Computed values

1. O vacancy near the interface of amorphous Al<sub>2</sub>O<sub>3</sub> on bixbyite In<sub>2</sub>O<sub>3</sub>(001), at a depth of 0.0 Å in amorphous Al<sub>2</sub>O<sub>3</sub> from interface 2, with 2 Al and 2 In nearest neighbors: TASK (remark: one site in one model; shallow levels aren't counted; the defect moves or rebonds away from this site; includes a wider rearrangement of the stack; a lower structure may be missing) q<sub>stable</sub> (E<sub>F</sub> = E<sub>VBM</sub> of bixbyite In<sub>2</sub>O<sub>3</sub>) 2 e, lowest-energy charge state when the Fermi level lies at the conduction band edge of bixbyite In<sub>2</sub>O<sub>3</sub> 0.00 e